First-principles data

HSE06 on r²SCAN geometries run on a-InGaZnO (In:Ga:Zn = 1:1:2), O atom (neighbours Zn at 1.91 Å (which has 3 O), Zn at 1.94 Å (4 O), Zn at 2.01 Å (4 O), Zn at 2.14 Å (4 O); 3.49 Å from the defect) at an O vacancy holding one H (charge 0; as H on metal; the missing O was bonded to 2 In and 2 Zn; nearest metals In at 2.0 Å, Zn at 2.1 Å, In at 2.2 Å, Zn at 2.2 Å and Zn at 3.5 Å) (remark: a learned potential made the glass; this form is never the stable one in HSE06) finished: s contribution to the local spin moment in the PAW sphere = 0.003 electrons, atomic p spin population (PAW sphere) = 0.032 electrons
LAK on r²SCAN geometries run on amorphous InGaZnO4 of low density (5.24 g/cm³), O atom (neighbours Ga at 1.83 Å (which has 2 O), Zn at 1.87 Å (3 O), Zn at 1.98 Å (4 O); 2.76 Å from the defect) at an O vacancy holding one H (charge 0; as H on metal; the missing O was bonded to 2 Ga and 1 Zn; nearest metals Ga at 2.1 Å, Ga at 2.5 Å, Zn at 2.7 Å, Ga at 3.4 Å and In at 3.4 Å) (remark: a learned potential made the glass; this form is never the stable one in HSE06) finished: s contribution to the local spin moment in the PAW sphere = 0.008 electrons, atomic p spin population (PAW sphere) = 0.094 electrons
DFT-r2SCAN run on a-InGaZnO (In:Ga:Zn = 1:2:1), In atom (neighbours O at 2.04, 2.05, 2.24, 2.28 and 2.56 Å; H at 1.97 Å; nearest metal Zn at 3.03 Å; 1.97 Å from the defect) at an O vacancy holding one H (charge 0; as H on metal; the missing O was bonded to 1 In, 2 Ga and 1 Zn; nearest metals Ga at 1.8 Å, In at 1.9 Å, Zn at 2.6 Å, Ga at 2.6 Å and In at 3.6 Å) (remark: a learned potential made the glass; this form is never the stable one in HSE06) finished: s contribution to the local spin moment in the PAW sphere = 0.003 electrons, atomic p spin population (PAW sphere) = 0.009 electrons, local d spin magnetization in the PAW sphere = 0.004 electrons
LAK on r²SCAN geometries run on a-Ga-Zn-O (cation ratio Ga:Zn = 2:1), Ga atom (neighbours O at 1.83, 1.90, 2.00 and 2.00 Å; nearest metal Ga at 2.83 Å; 2.13 Å from the defect) at an O vacancy (charge +1; the missing O was bonded to 3 Ga; nearest metals Ga at 1.6 Å, Ga at 2.1 Å, Ga at 2.2 Å, Ga at 3.1 Å and Zn at 3.3 Å) (remark: a learned potential made the glass; this form is never the stable one in HSE06) finished: s contribution to the local spin moment in the PAW sphere = 0.013 electrons, atomic p spin population (PAW sphere) = 0.032 electrons, local d spin magnetization in the PAW sphere = 0.013 electrons